Calculated properties

Formula; Case; Method; Remark; Highest harmonic vibrational frequency of H [cm^-1]; net charge on H by Bader partitioning [e]
interstitial H in amorphous In-Al-Zn-O with an In:Al:Zn atomic ratio of 3:1:2; q = -1, H–In = 1.81 and 2.20 Å, nearest O at 2.45 Å from H; r2SCAN; "a learned potential made the glass; this method's wavenumbers just missed their lab check"; 1453; -0.41
substitutional H on an O site in amorphous indium magnesium oxide (In/Mg = 5/1); q = +1, H–In = 1.90 and 2.43 Å, nearest O at 2.61 Å from H; r2SCAN; "a learned potential made the glass; this method's wavenumbers just missed their lab check"; 1258; -0.51